Simulation summary

polar orthorhombic Hf0.5Zr0.5O2 (space group 29) with a cation-site Ce fraction of 6.25%, ε_biax = -3%, (001) film, one Hf15Zr15Ce2O64 SQS, monodomain, axes: 1 long, 3 along P (P = 0 in fluorite) | r²SCAN (remark: not checked against measurements; functionals disagree widely) | piezoelectric coefficient e33: -0.43 C m⁻²
Ti in the Σ5 (001) twist grain boundary of BCC Mo, 1 solute atom per 0.99 nm² | RPBE (remark: only its sign in r2SCAN was checked against measurements) | Rice-Wang strengthening energy per solute atom (positive = strengthening, negative = embrittling), solute in its most stable site on either fracture surface: -0.26 eV
an O vacancy in amorphous In-Zn oxide (In:Zn = 1:1), 162-atom sample no. 3, Fermi level at the conduction band minimum, against ½O2 | HSE (remark: a learned potential made the glass; not checked against measurements) | ΔE_f(min) + ΔE_m(long-range) for charge state +2: 2.24 eV
amorphous oxide with a metal composition of In:Ga:Zn = 5:1:3, Zn atom (bonded to 4 O; to 5 O without the defect; 3.11 Å from the defect) at interstitial H (charge -1; as H on metal; nearest metals Zn at 1.7 Å, In at 1.8 Å, Zn at 2.6 Å, Zn at 3.1 Å and Ga at 3.2 Å) | r²SCAN (remark: such values missed their lab check; a learned potential made the glass; usually not the lowest form at this charge) | ⁶⁷Zn quadrupolar coupling constant C_Q: -18.1 MHz | η_Q: 0.27
Zr_Mo in free-standing monolayer 2H-MoS2 | r²SCAN+rVV10 (remark: not checked against measurements) | formation energy for charge state q = 0, with μ_Zr from hexagonal close-packed Zr and μ_Mo from body-centered cubic Mo: -0.41 eV
a-HfO2 (6.7 OH/nm²), dimethylbis(methylcyclopentadienyl)hafnium adsorbed, 1.19 nm² supercell | rev-vdW-DF2//r²SCAN+rVV10 (remark: not checked against measurements; crowded by its periodic images; one patch of a glass that a learned potential made) | molecular adsorption energy (negative if bound): -1.16 eV
amorphous SiO2 with one OH group to six Si (modelled as Si36O75H6), reaction Si-OH + HF → Si-F + H2O of one molecule with one Si-OH bond, at one 1.61 Å bond picked as typical, with the attacked Si bonded to 4 O, and the leaving O to 1 H and 1 Si at an angle of 124° to the bond | PBE0-D3(BJ) on r²SCAN+rVV10 geometries (remark: not checked against measurements; the glass is a bond-switching model) | initial-state energy (molecule next to the bond) referenced to the free gas and the bare glass: -0.55 eV
supported Mo_2 cluster on the θ-TaN(0001) surface with a complete NH layer in the next N positions, most stable cluster geometry obtained, surface reaction not included | RPBE (remark: the same calculation in r2SCAN+rVV10 missed its lab check; rests on an intact structure that is metastable against reacting with the surface; an idealized termination) | binding energy per atom relative to isolated adatoms (positive = bound): 0.51 eV | reaction energy for cluster(N) → cluster(N−1) + isolated adatom, all adsorbed: 1.02 eV | energy per metal atom referenced to the bulk phase of the metal: 3.01 eV | cluster binding energy per atom with respect to atoms in vacuum (> 0 if bound): 2.64 eV
monolayer ZrS2 on monolayer GaSe (parallel, AbbA CaB stacking), sites labeled bottom to top, uppercase for anions and lowercase for cations, strained to the same lattice parameter | HSE06-D3(BJ) on r²SCAN+rVV10 geometries (remark: not checked against measurements; sensitive to the layer spacing, which this method didn't relax) | total energy with respect to AbbA BcA stacking: 16.60 meV per unit cell
bare Cu(111), RuO4 adsorbed on a full inhibitor layer of pyridine (bound by pyridine → C5H4N* + ½ H2; 4.7 per nm²), less one molecule per cell,, 1.48 nm² cell | transition-state theory on rev-vdW-DF2//r²SCAN+rVV10 (remark: not checked against measurements; with estimated vibrations) | Arrhenius E_des for intact molecular desorption at 250 °C: 2.66 eV | log10[k_des,mol (s⁻¹)] at 150 °C: -14.7 | log10[k_des,mol (s⁻¹)] at 250 °C: -8.6 | log10[k_des,mol (s⁻¹)] at 350 °C: -4.5
180° domain wall parallel to (11-20) in SiC (wurtzite, P6_3mc), armchair-type inversion domain boundary, (0001) biaxial strain -2% | HSE06 on r²SCAN+rVV10 geometries (remark: not checked against measurements) | areal energy density of the domain wall: 612.1 mJ/m² | areal energy barrier for rigid domain-wall motion by one step: 658.3 mJ/m²
gas-phase electron-impact ion-pair formation e⁻ + (InBr3)2 → InBr3⁺ + InBr3⁻ + e⁻ | ωB97M-V//ωB97X-D3(BJ) (remark: not checked against measurements) | thermochemical threshold at 0 K: 8.93 eV